rearranged form of fluorinated β-Ga2O3(010), with terminal F and bridging F, recoil ejection of F from the surface, PKA: outermost F, F-Ga bonds to the surface: 1, recoil energy 6.078 eV at polar angle 25° from the outward normal, random unblocked azimuth, 1.37 nm² cell, 0 K, single MD trajectory by r²SCAN molecular dynamics → strongest attractive force pulling the fluorine atom back towards the surface 4.24 eV/Å, upward displacement of the F atom at maximum force 0.48 Å, exit angle relative to the surface normal as the fluorine breaks free 48 deg, lateral kinetic energy of the F atom as it clears the surface 0.38 eV, slab kinetic energy as the F atom clears the surface 0.16 eV, max atomic displacement (slab atoms, at the time of F escape) 0.33 Å
F/Al(110) at a coverage of 26.7 atoms/nm², recoil ejection of F from the surface, 9.202 eV primary knock-on atom F in the topmost position, 2 F–Al bonds to the slab, directed along the normal toward vacuum, 0.90 nm² cell, 0 K, one simulation by r²SCAN molecular dynamics → strongest attractive force pulling the fluorine atom back towards the surface 4.35 eV/Å, upward displacement of the F atom at maximum force 0.71 Å, exit angle relative to the surface normal as the fluorine breaks free 1 deg, lateral kinetic energy of the F atom as it clears the surface 0.00 eV, slab kinetic energy as the F atom clears the surface 0.35 eV, max atomic displacement (slab atoms, at the time of F escape) 0.35 Å
initially clean m-HfO2(-111) carrying 1.5 added HF per nm², recoil ejection of F from the surface, one trajectory with 8.014 eV imparted along the outward normal to F lying 0.07 Å below the uppermost atom and held to the surface by 1 F-Hf bond, 1.31 nm² surface cell at 0 K by r²SCAN molecular dynamics → strongest attractive force pulling the fluorine atom back towards the surface 2.94 eV/Å, upward displacement of the F atom at maximum force 0.54 Å, exit angle relative to the surface normal as the fluorine breaks free 3 deg, lateral kinetic energy of the F atom as it clears the surface 0.01 eV, slab kinetic energy as the F atom clears the surface 0.25 eV, max atomic displacement (slab atoms, at the time of F escape) 0.86 Å